{"formula": "orthorhombic Ca₅In₂Sb₆", "sg": "Pbam", "case": "(110)-oriented surface", "xc": "r2SCAN+rVV10", "γ_surf [J/m2]": 0.68}
{"formula": "tetragonal ScZr₂Sb", "sg": "P4₂/mmc", "case": "(111)-oriented surface", "xc": "r2SCAN+rVV10", "γ_surf [J/m2]": 1.50}